First-principles data

When orthorhombic dimanganese phosphide [Pnma] is calculated with r2SCAN, the bare plasma frequency ωpl is 2.30 eV, the Fermi-surface rms average of vF is 3.11 ×10⁵ m/s, the product of resistivity and mean free path is 31.6 ×10⁻¹⁶ Ω m², the lowest Drude plasma frequency is 2.13 eV, the maximum plasma frequency is 2.44 eV and the resistivity × MFP along the best axis is 27.8 ×10⁻¹⁶ Ω m².
When rhombohedral Bi6In12Ag [R-3] is calculated with r2SCAN+rVV10, the bare plasma frequency ωpl is 3.88 eV, the Fermi-surface rms average of vF is 6.21 ×10⁵ m/s, the product of resistivity and mean free path is 21.7 ×10⁻¹⁶ Ω m², the lowest Drude plasma frequency is 3.82 eV, the maximum plasma frequency is 4.01 eV and the resistivity × MFP along the best axis is 21.0 ×10⁻¹⁶ Ω m².
When orthorhombic Al5Cu6Ca [Fddd] is calculated with r2SCAN, the bare plasma frequency ωpl is 3.89 eV, the Fermi-surface rms average of vF is 6.23 ×10⁵ m/s, the product of resistivity and mean free path is 21.8 ×10⁻¹⁶ Ω m², the lowest Drude plasma frequency is 3.22 eV, the maximum plasma frequency is 4.47 eV and the resistivity × MFP along the best axis is 17.1 ×10⁻¹⁶ Ω m².
When tetragonal PdTi3N [I4/mcm] is calculated with r2SCAN, the bare plasma frequency ωpl is 2.48 eV, the Fermi-surface rms average of vF is 2.58 ×10⁵ m/s, the product of resistivity and mean free path is 23.0 ×10⁻¹⁶ Ω m², the lowest Drude plasma frequency is 1.95 eV, the maximum plasma frequency is 3.29 eV and the resistivity × MFP along the best axis is 15.9 ×10⁻¹⁶ Ω m².
We ran r2SCAN on orthorhombic CuSc3N [Cmcm] and found that its bare plasma frequency ωpl is 2.25 eV, its Fermi-surface rms average of vF is 2.60 ×10⁵ m/s, its product of resistivity and mean free path is 28.9 ×10⁻¹⁶ Ω m², its lowest Drude plasma frequency is 1.03 eV, its maximum plasma frequency is 2.74 eV and its resistivity × MFP along the best axis is 20.0 ×10⁻¹⁶ Ω m².
When SrRuSi [P4/nmm] is calculated with r2SCAN, the bare plasma frequency ωpl is 1.67 eV, the Fermi-surface rms average of vF is 3.22 ×10⁵ m/s, the product of resistivity and mean free path is 59.0 ×10⁻¹⁶ Ω m², the lowest Drude plasma frequency is 0.78 eV, the maximum plasma frequency is 1.97 eV and the resistivity × MFP along the best axis is 42.8 ×10⁻¹⁶ Ω m².
We ran r2SCAN+U on monoclinic PtCuO4 [P2_1/c] and found that its bare plasma frequency ωpl is 1.58 eV, its Fermi-surface rms average of vF is 2.29 ×10⁵ m/s, its product of resistivity and mean free path is 46.6 ×10⁻¹⁶ Ω m², its lowest Drude plasma frequency is 1.46 eV, its maximum plasma frequency is 1.65 eV and its resistivity × MFP along the best axis is 43.6 ×10⁻¹⁶ Ω m².
We ran r2SCAN on orthorhombic AlZn2Ir2NiZr3 [Amm2] and found that its bare plasma frequency ωpl is 3.65 eV, its Fermi-surface rms average of vF is 3.35 ×10⁵ m/s, its product of resistivity and mean free path is 14.5 ×10⁻¹⁶ Ω m², its lowest Drude plasma frequency is 2.56 eV, its maximum plasma frequency is 5.14 eV and its resistivity × MFP along the best axis is 8.24 ×10⁻¹⁶ Ω m².
We ran r2SCAN on Ti9ZnGa2 [P4/mmm] and found that its bare plasma frequency ωpl is 2.48 eV, its Fermi-surface rms average of vF is 2.05 ×10⁵ m/s, its product of resistivity and mean free path is 17.6 ×10⁻¹⁶ Ω m², its lowest Drude plasma frequency is 2.48 eV, its maximum plasma frequency is 2.49 eV and its resistivity × MFP along the best axis is 17.5 ×10⁻¹⁶ Ω m².
When orthorhombic Au2ZrY [Amm2] is calculated with r2SCAN, the bare plasma frequency ωpl is 3.27 eV, the Fermi-surface rms average of vF is 3.55 ×10⁵ m/s, the product of resistivity and mean free path is 17.8 ×10⁻¹⁶ Ω m², the lowest Drude plasma frequency is 2.06 eV, the maximum plasma frequency is 4.39 eV and the resistivity × MFP along the best axis is 10.0 ×10⁻¹⁶ Ω m².
When BaLa2Co3O9 [P-3] is calculated with r2SCAN+U, the bare plasma frequency ωpl is 2.60 eV, the Fermi-surface rms average of vF is 6.61 ×10⁵ m/s, the product of resistivity and mean free path is 51.6 ×10⁻¹⁶ Ω m², the lowest Drude plasma frequency is 2.44 eV, the maximum plasma frequency is 2.68 eV and the resistivity × MFP along the best axis is 48.1 ×10⁻¹⁶ Ω m².
We ran r2SCAN on orthorhombic Ga6HfSc5 [Immm] and found that its bare plasma frequency ωpl is 3.57 eV, its Fermi-surface rms average of vF is 4.56 ×10⁵ m/s, its product of resistivity and mean free path is 21.8 ×10⁻¹⁶ Ω m², its lowest Drude plasma frequency is 3.31 eV, its maximum plasma frequency is 3.92 eV and its resistivity × MFP along the best axis is 18.1 ×10⁻¹⁶ Ω m².
When rhombohedral Co2FeSc [R-3m] is calculated with r2SCAN, the bare plasma frequency ωpl is 3.23 eV, the Fermi-surface rms average of vF is 2.83 ×10⁵ m/s, the product of resistivity and mean free path is 16.4 ×10⁻¹⁶ Ω m², the lowest Drude plasma frequency is 2.73 eV, the maximum plasma frequency is 3.46 eV and the resistivity × MFP along the best axis is 14.9 ×10⁻¹⁶ Ω m².
When orthorhombic Zn6Y5Ca [Cmmm] is calculated with r2SCAN, the bare plasma frequency ωpl is 3.77 eV, the Fermi-surface rms average of vF is 4.16 ×10⁵ m/s, the product of resistivity and mean free path is 15.1 ×10⁻¹⁶ Ω m², the lowest Drude plasma frequency is 3.35 eV, the maximum plasma frequency is 3.98 eV and the resistivity × MFP along the best axis is 13.6 ×10⁻¹⁶ Ω m².
When SrFeGe3 [I4mm] is calculated with r2SCAN, the bare plasma frequency ωpl is 2.01 eV, the Fermi-surface rms average of vF is 2.83 ×10⁵ m/s, the product of resistivity and mean free path is 40.6 ×10⁻¹⁶ Ω m², the lowest Drude plasma frequency is 1.48 eV, the maximum plasma frequency is 2.23 eV and the resistivity × MFP along the best axis is 33.6 ×10⁻¹⁶ Ω m².
We ran r2SCAN on rhombohedral ordered ScHf0.5Zr0.5 [R3m] and found that its bare plasma frequency ωpl is 2.93 eV, its Fermi-surface rms average of vF is 2.55 ×10⁵ m/s, its product of resistivity and mean free path is 16.0 ×10⁻¹⁶ Ω m², its lowest Drude plasma frequency is 2.17 eV, its maximum plasma frequency is 3.24 eV and its resistivity × MFP along the best axis is 13.4 ×10⁻¹⁶ Ω m².
When tetragonal Ga6AgSr [P4/mmm] is calculated with r2SCAN, the bare plasma frequency ωpl is 5.23 eV, the Fermi-surface rms average of vF is 8.76 ×10⁵ m/s, the product of resistivity and mean free path is 16.8 ×10⁻¹⁶ Ω m², the lowest Drude plasma frequency is 3.58 eV, the maximum plasma frequency is 5.89 eV and the resistivity × MFP along the best axis is 13.5 ×10⁻¹⁶ Ω m².
When orthorhombic CuSc3Se [Cmcm] is calculated with r2SCAN, the bare plasma frequency ωpl is 2.47 eV, the Fermi-surface rms average of vF is 2.96 ×10⁵ m/s, the product of resistivity and mean free path is 25.4 ×10⁻¹⁶ Ω m², the lowest Drude plasma frequency is 1.95 eV, the maximum plasma frequency is 3.21 eV and the resistivity × MFP along the best axis is 15.8 ×10⁻¹⁶ Ω m².
When Ca2Rh4Ge3Sb [P-4m2] is calculated with r2SCAN, the bare plasma frequency ωpl is 3.59 eV, the Fermi-surface rms average of vF is 4.44 ×10⁵ m/s, the product of resistivity and mean free path is 18.5 ×10⁻¹⁶ Ω m², the lowest Drude plasma frequency is 2.50 eV, the maximum plasma frequency is 4.02 eV and the resistivity × MFP along the best axis is 14.6 ×10⁻¹⁶ Ω m².
When hexagonal Sn2MnZr3Hf3 [P-62m] is calculated with r2SCAN, the bare plasma frequency ωpl is 2.80 eV, the Fermi-surface rms average of vF is 2.82 ×10⁵ m/s, the product of resistivity and mean free path is 19.3 ×10⁻¹⁶ Ω m², the lowest Drude plasma frequency is 1.65 eV, the maximum plasma frequency is 4.26 eV and the resistivity × MFP along the best axis is 8.90 ×10⁻¹⁶ Ω m².
When cubic ZnMg23Y6 [Fm-3m] is calculated with r2SCAN, the bare plasma frequency ωpl is 2.63 eV, the Fermi-surface rms average of vF is 3.34 ×10⁵ m/s and the product of resistivity and mean free path is 25.8 ×10⁻¹⁶ Ω m².
When tetragonal CuNi4Y2P3 [P-4m2] is calculated with r2SCAN, the bare plasma frequency ωpl is 3.66 eV, the Fermi-surface rms average of vF is 3.97 ×10⁵ m/s, the product of resistivity and mean free path is 15.7 ×10⁻¹⁶ Ω m², the lowest Drude plasma frequency is 2.46 eV, the maximum plasma frequency is 4.13 eV and the resistivity × MFP along the best axis is 12.3 ×10⁻¹⁶ Ω m².
We ran r2SCAN on tetragonal Ni14FeW [P4/mmm] and found that its bare plasma frequency ωpl is 3.03 eV, its Fermi-surface rms average of vF is 1.82 ×10⁵ m/s, its product of resistivity and mean free path is 13.6 ×10⁻¹⁶ Ω m², its lowest Drude plasma frequency is 2.42 eV, its maximum plasma frequency is 3.29 eV and its resistivity × MFP along the best axis is 12.4 ×10⁻¹⁶ Ω m².
We ran r2SCAN on monoclinic Zn3IrY3 [C2/m] and found that its bare plasma frequency ωpl is 2.93 eV, its Fermi-surface rms average of vF is 3.02 ×10⁵ m/s, its product of resistivity and mean free path is 18.8 ×10⁻¹⁶ Ω m², its lowest Drude plasma frequency is 2.04 eV, its maximum plasma frequency is 3.84 eV and its resistivity × MFP along the best axis is 11.6 ×10⁻¹⁶ Ω m².